Calculated properties

With r²SCAN, we obtain for an isolated Cu solute atom in VFe₃B₄ in Pmm2 a heat of solution of Cu of 0.94 eV, a heat of solution of Cu at saturation of 0.94 eV, a change of volume by one atom of Cu of -0.4 Å³ and an excess of the heat at saturation over that from the element of 0.00 eV.
Calculations on a dilute Cu solute in Nb2MoCN2 in Pmm2 with r²SCAN yield a heat of solution of Cu of 2.44 eV, a heat of solution of Cu at saturation of 2.44 eV, a change of volume by one atom of Cu of -2.3 Å³ and an excess of the heat at saturation over that from the element of 0.00 eV.
Calculations on an isolated Cu solute atom in Ta₃V₂Si₃B in P6₃/mcm with DFT-LDA yield a heat of solution of Cu of 0.51 eV, a heat of solution of Cu at saturation of 0.53 eV, a change of volume by one atom of Cu of -0.1 Å³ and an excess of the heat at saturation over that from the element of 0.03 eV.
Calculations on an isolated Cu solute atom in V₅B₆ in Cmmm with r²SCAN yield a heat of solution of Cu of 1.96 eV, a heat of solution of Cu at saturation of 1.96 eV, a change of volume by one atom of Cu of 0.1 Å³ and an excess of the heat at saturation over that from the element of 0.00 eV.
With r²SCAN, we obtain for an isolated Cu solute atom in CsNa₂ in Fd3̄m a heat of solution of Cu of 1.37 eV, a heat of solution of Cu at saturation of 1.37 eV, a change of volume by one atom of Cu of -30.6 Å³ and an excess of the heat at saturation over that from the element of 0.00 eV.
Calculations on an isolated Cu solute atom in HfTaTc₂ in Fm3̄m with r²SCAN yield a heat of solution of Cu of 0.08 eV, a heat of solution of Cu at saturation of 0.68 eV, a change of volume by one atom of Cu of -1.0 Å³ and an excess of the heat at saturation over that from the element of 0.60 eV.
With r²SCAN, we obtain for an isolated Cu solute atom in Ti₃N₂ in R3̄c a heat of solution of Cu of 2.51 eV, a heat of solution of Cu at saturation of 2.54 eV, a change of volume by one atom of Cu of 12.5 Å³ and an excess of the heat at saturation over that from the element of 0.02 eV.
With r²SCAN, we obtain for a dilute Cu solute in Zr3B2N2 in R-3m a heat of solution of Cu of 0.38 eV, a heat of solution of Cu at saturation of 0.51 eV, a change of volume by one atom of Cu of 8.2 Å³ and an excess of the heat at saturation over that from the element of 0.14 eV.
Calculations on an isolated Cu solute atom in Hf₄NbC₄N in Cm with r²SCAN yield a heat of solution of Cu of 3.37 eV, a heat of solution of Cu at saturation of 3.37 eV, a change of volume by one atom of Cu of 2.1 Å³ and an excess of the heat at saturation over that from the element of 0.00 eV.
With r²SCAN, we obtain for an isolated Cu solute atom in FeIr₃ in Pm3̄m a heat of solution of Cu of 0.27 eV, a heat of solution of Cu at saturation of 0.27 eV, a change of volume by one atom of Cu of -2.0 Å³ and an excess of the heat at saturation over that from the element of 0.00 eV.
With r²SCAN, we obtain for a dilute Cu solute in Ti5CN4 in I4/m a heat of solution of Cu of 2.56 eV, a heat of solution of Cu at saturation of 2.56 eV, a change of volume by one atom of Cu of 0.9 Å³ and an excess of the heat at saturation over that from the element of 0.00 eV.
With r²SCAN, we obtain for an isolated Cu solute atom in CoFe₃N₄ in P4̄3m a heat of solution of Cu of 0.89 eV, a heat of solution of Cu at saturation of 0.89 eV, a change of volume by one atom of Cu of -0.6 Å³ and an excess of the heat at saturation over that from the element of 0.00 eV.
Calculations on an isolated Cu solute atom in Zr₄BN in Imma with r²SCAN yield a heat of solution of Cu of 1.72 eV, a heat of solution of Cu at saturation of 2.32 eV, a change of volume by one atom of Cu of 6.5 Å³ and an excess of the heat at saturation over that from the element of 0.60 eV.
Calculations on a dilute Cu solute in HfNbB2 in Cmcm with r²SCAN yield a heat of solution of Cu of 1.84 eV, a heat of solution of Cu at saturation of 2.30 eV, a change of volume by one atom of Cu of 9.8 Å³ and an excess of the heat at saturation over that from the element of 0.46 eV.
Calculations on an isolated Cu solute atom in W₃MoC₄ in P6̄m2 with GGA-PBEsol yield a heat of solution of Cu of 4.00 eV, a heat of solution of Cu at saturation of 4.00 eV, a change of volume by one atom of Cu of -0.8 Å³ and an excess of the heat at saturation over that from the element of 0.00 eV.
With r²SCAN, we obtain for an isolated Cu solute atom in V₆CN in P1̄ a heat of solution of Cu of 2.04 eV, a heat of solution of Cu at saturation of 2.04 eV, a change of volume by one atom of Cu of 0.8 Å³ and an excess of the heat at saturation over that from the element of 0.00 eV.
Calculations on an isolated Cu solute atom in Ti₈C₂N₅ in P4₁2₁2 with r²SCAN yield a heat of solution of Cu of 2.99 eV, a heat of solution of Cu at saturation of 2.99 eV, a change of volume by one atom of Cu of -0.2 Å³ and an excess of the heat at saturation over that from the element of 0.00 eV.
With r²SCAN, we obtain for an isolated Cu solute atom in Ta₂WB₂ in P4/mbm a heat of solution of Cu of 0.83 eV, a heat of solution of Cu at saturation of 0.83 eV, a change of volume by one atom of Cu of 7.1 Å³ and an excess of the heat at saturation over that from the element of 0.00 eV.
With r²SCAN, we obtain for an isolated Cu solute atom in Ti₄WC₅ in I4/m a heat of solution of Cu of 2.78 eV, a heat of solution of Cu at saturation of 2.78 eV, a change of volume by one atom of Cu of 9.5 Å³ and an excess of the heat at saturation over that from the element of 0.00 eV.
Calculations on an isolated Cu solute atom in Ti₅B₂C₃ in Cmmm with r²SCAN yield a heat of solution of Cu of 1.61 eV, a heat of solution of Cu at saturation of 1.69 eV, a change of volume by one atom of Cu of 7.3 Å³ and an excess of the heat at saturation over that from the element of 0.08 eV.
With r²SCAN, we obtain for a dilute Cu solute in Hf2Zr2NbC4N in C2/m a heat of solution of Cu of 3.06 eV, a heat of solution of Cu at saturation of 3.06 eV, a change of volume by one atom of Cu of -1.1 Å³ and an excess of the heat at saturation over that from the element of 0.00 eV.
Calculations on an isolated Cu solute atom in HfTi₂TaNbC₅ in Cm with r²SCAN yield a heat of solution of Cu of 2.95 eV, a heat of solution of Cu at saturation of 2.95 eV and a change of volume by one atom of Cu of 8.8 Å³.
With r²SCAN, we obtain for an isolated Cu solute atom in HfTa₂C₃ in Cmcm a heat of solution of Cu of 2.95 eV, a heat of solution of Cu at saturation of 2.95 eV, a change of volume by one atom of Cu of 0.5 Å³ and an excess of the heat at saturation over that from the element of 0.00 eV.
With r²SCAN, we obtain for a dilute Cu solute in HfZr4N in C2/c a heat of solution of Cu of 1.61 eV, a heat of solution of Cu at saturation of 2.19 eV, a change of volume by one atom of Cu of -8.9 Å³ and an excess of the heat at saturation over that from the element of 0.57 eV.